Simulation summary

V8Ga4B3C [R3m] was studied in SevenNet-l3i5 (machine-learned potential), where its shear modulus (Hill average) equals 43.52 GPa, its Young's modulus (Hill average) equals 118.2 GPa, its elastic constant C11 equals 175.1 GPa, its elastic constant C12 equals 107.4 GPa, its elastic constant C13 equals 116.1 GPa and its elastic constant C33 equals 228.8 GPa. A substitutional tin impurity at the hafnium site (Sn_Hf) (site 2 of 3) in Hf3Zr2Nb2N7 [R3m] (16.7% Sn-doped) was studied in GGA-PBEsol, where its density of states within about 0.4 eV of the Fermi level equals 0.309 states/eV per atom. Within PET-OMat-S (machine-learned potential), Ca10LiIn [P-1] is found to have an energy of formation of -0.1 eV per atom. Within r²SCAN, a (11-20) slab of Sc4Pd2AuIn [R-3m] (11.8 Å thick film) is found to have a surface energy of 1.2 J/m². Within TM, the (110) surface of MnFeNiGa [F-43m] (8.0 Å film) (remark: doubtful: it includes the strain energy of another functional's geometry) is found to have a surface energy of 2.6 J/m². A sheet of ScIBr [P2_1/m] (3-layer stack) was studied in rVV10, where its work function equals 3.5 eV. Within MACE-MPA-0 (machine-learned potential), MnRuCoSn [F-43m] is found to have a bulk modulus of 179 GPa. Within PET-OMAD-S (machine-learned potential), a (11-20) slab of YHf2N3 [P-3m1] (4.9 Å thick film) is found to have a surface energy of 2.8 J/m². A substitutional bromine impurity at the oxygen site (Br_O) (site 2 of 5) in Li4MoO5 [P-1] (1 in every 20 substituted) was studied in GGA-PBEsol, where its net spin moment of the cell equals 1 μB. Within HSE, a (110) slab of Ta5W4 [I4/mmm] (20.5 Å thick film) is found to have a work function of 5.0 eV. A substitutional silicon impurity at the arsenic site (Si_As) in AsP3 [R3] (1 in every 18 substituted) was studied in GGA-PBEsol, where its calculated widest gap near the Fermi level equals 0.369 eV and its calculated gap between filled and empty levels equals 0.000 eV. The (100) surface of BaMg2O3 [Immm] (3.5 Å film) was studied in r2SCAN+D3(BJ), where its electron affinity equals 1.5 eV. PtBr2I2 [C2/m] was studied in DFT-LDA, where its calculated gap between filled and empty levels equals 0.110 eV. Ba3PbMg2F12 [Amm2] was studied in DFT-LDA (remark: doubtful: it includes the strain energy of another functional's geometry), where its energy of mixing from Ba2MgF6 and Pb2MgF6 in the I4/mmm structure equals -12.22 meV/atom. Zn substituting for Nb in 2H-NbS2 [P63/mmc] (1 in 8) was studied in r2SCAN+D3(BJ), where its lattice constant a equals 3.340 Å, its lattice constant c equals 11.96 Å, its mean distance from the doped site to its 6 nearest neighbours equals 2.525 Å and its change in volume per atom equals 0.479 %. Within HSE, Sn3Ge5Se8 [Cm] is found to have a calculated band gap of 1.3 eV. A neutral silicon interstitial (Si_i) in CaPt4Si2 [P4_2/mnm] (28-atom supercell, referenced to the pure elements) was studied in r²SCAN, where its defect formation energy equals 1.9 eV. A substitutional lead impurity at the silicon site (Pb_Si) (site 4 of 6) in Sn2Ge2Si3 [Cm] (1 in every 18 substituted) was studied in r²SCAN, where its substitution energy equals 0.4 eV. A (001) film of CdHfF6 (~8 Å thick, outermost F replaced by Br) was studied in DFT-LDA, where its ionization potential equals 7.9 eV. Ni6SiGe [Fm-3m] was studied in AM05 (remark: doubtful: it includes the strain energy of another functional's geometry), where its energy of mixing from Ni3Si and Ni3Ge in the Pm-3m structure equals 5.380 meV/atom. The (11-20) surface of TiIr2RhAl4 [R-3m] (4.3 Å film) was studied in PET-OMat-S (machine-learned potential) (remark: not the ground state), where its surface energy equals 1.5 J/m². Within r²SCAN, a (100) slab of CaPtGe [Imm2] (10.8 Å thick film) is found to have a mean distance to the nearest neighbour of 2.661 Å, a distance between the film's outermost nuclei of 8.863 Å and a shortest distance between two atoms of 2.437 Å. Within HISS, a (110) slab of Hf2CrRh [P4/mmm] (4.5 Å thick film) is found to have a density of states within about 0.2 eV of the Fermi level of 0.546 states/eV per atom, a spin polarisation near the Fermi level of -33.71 % and a largest spin moment on one atom of 3.789 μB. Within optB88-vdW, a substitutional tin impurity at the indium site (Sn_In) (site 3 of 5) in In5GaP2Sb4 [P1] (1 in every 10 substituted) is found to have a density of states within about 0.4 eV of the Fermi level of 0.161 states/eV per atom. Within DFT-LDA, Ta2Sn3S2Se8 [P3m1] is found to have a density of states within about 0.4 eV of the Fermi level of 0.314 states/eV per atom. A neutral cadmium-on-tellurium antisite defect (Cd_Te) in Cd2HgSTe2 [I-4m2] (30-atom supercell, referenced to the pure elements) was studied in r²SCAN (remark: doubtful: it includes the strain energy of another functional's geometry), where its defect formation energy equals 2.3 eV. Within DFT-LDA, a sheet of PtS2Cl2 [C2/m] (2-layer stack) is found to have an electron affinity of 6.3 eV. A (110) slab of Cr3Pd2 [I4/mmm] (5.9 Å thick film) was studied in GGA-PBEsol (remark: doubtful), where its net moment equals 0.1 μB per atom. Within GGA-PBEsol, a (100) film of Ta2WTiC4 (about 9 Å thick, with Zr for the outermost Ti) is found to have a mean distance to the nearest neighbour of 2.101 Å, a height between the outermost atoms of 6.745 Å and a distance from a replaced site to the nearest atom of the rest of the film of 2.191 Å. Within r2SCAN+D3(BJ), Hf substituting for Ti (site 1 of 2) in Ti4AlSiC2 [P-6m2] (1 in 16) is found to have a density of states within about 0.4 eV of the Fermi level of 0.373 states/eV per atom. A substitutional niobium impurity at the vanadium site (Nb_V) in VMoPtNi [Pmmm] (1 in every 8 substituted) was studied in vdW-DF, where its density of states within about 0.4 eV of the Fermi level equals 0.891 states/eV per atom. Ir3Ni3GeSi5 [Pmm2] was studied in MACE-MPA-0 (machine-learned potential), where its elastic Debye temperature equals 353.7 K.